DFT results

Calculations on AlInN2 (P2/m) (P2/m order with 56% unlike pairs) with DFT (PBEsol) yield an energy measured from that of the Pm ordering with an unlike-pair fraction of 44% of 11.24 meV per atom.
Calculations on Ge4SSe2Te (Pm) (Pm order with 67% unlike pairs) with rVV10 yield an energy measured from that of the Pm ordering with an unlike-pair fraction of 44% of -1.120 meV per atom.
Calculations on ordered InP0.5As0.5 (Pm) with TPSS (remark: doubtful: it includes the strain energy of another functional's geometry) yield an energy measured from that of the Pm ordering with an unlike-pair fraction of 44% of -0.381 meV per atom.
Calculations on ordered Ga0.5Al0.5P (Pm) (56% unlike-species pairs, Pm ordering) with PET-MAD-S 1.6 (machine-learned potential) yield an energy measured from that of the Pm ordering with an unlike-pair fraction of 44% of 0.378 meV per atom.